When an O atom (bonded to 2 In and 2 Zn; 2.90 Å from the defect) at an O vacancy holding one H (charge +1; as H on metal; the missing O was bonded to 4 Zn; nearest metals Zn at 1.9 Å, Zn at 2.0 Å, Zn at 2.0 Å, Zn at 2.6 Å and In at 3.0 Å) in a-InZnO (In:Zn = 1:5) is calculated with LAK on r2SCAN geometries (remark: such values missed their lab check; a learned potential made the glass; the sign means little, as η is near 1), the quadrupole coupling C_Q of ¹⁷O is 1.99 MHz.
We ran HSE06 hybrid DFT on platinum at the gallium position (PtGa) in GaAl3P4 (P-43m, cubic) (ordered alloy) and found that its distance from the Pt atom to its nearest neighbour, P (charge -2) is 2.35 Å and its displacement of the Pt atom from the lattice site (charge -2) is 0.01 Å.
We ran LAK on r2SCAN geometries on an In atom (bonded to 6 O; 3.44 Å from the defect) at an O vacancy holding two H (charge +2; as one H on metal and a hydroxyl; the missing O was bonded to 1 In, 2 Ga and 1 Zn; nearest metals Ga at 1.7 Å, Zn at 2.0 Å, In at 2.2 Å, Ga at 2.9 Å and In at 3.8 Å) in a-In–Ga–Zn–O with cation ratio In:Ga:Zn = 2:1:1 (remark: such values missed their lab check, which had only other elements; a learned potential made the glass) and found that its quadrupole coupling C_Q of ¹¹⁵In is 195 MHz.
We ran harmonic transition-state theory on rev-vdW-DF2 on the reaction IrO(MeCp)* → IrO* + (MeCp)* on Ir(211) (remark: this method missed its lab check on barriers; an adsorbate's ring lies on the surface, and has nearly left its metal) and found that its log10 of the forward rate constant in s⁻¹ (200 °C) is 11.2, its log10 of the forward rate constant in s⁻¹ (300 °C) is 11.5 and its log10 of the forward rate constant in s⁻¹ (400 °C) is 11.7.